- oxygen-modified β-Si$_3$N$_4$(10-10) (formerly bare, 2 N substituted by 3 O, 0.8 per nm²), recoil ejection of O from the surface, 9.445 eV primary knock-on atom O in the topmost position, 2 O–Si bonds to the slab, directed along the normal toward vacuum, 1.32 nm² cell, 0 K, one simulation: r2SCAN molecular dynamics magnetic moment within the O's atomic spheres (at 5.27 fs) 0.00 μB, magnetic moment within the O's atomic spheres (at 11.93 fs) 0.00 μB, magnetic moment within the O's atomic spheres (at 21.81 fs) 1.15 μB, magnetic moment within the O's atomic spheres (at 33.72 fs) 1.36 μB, magnetic moment within the O's atomic spheres (at 53.19 fs) 1.43 μB, magnetic moment within the O's atomic spheres (at 75.65 fs) 1.48 μB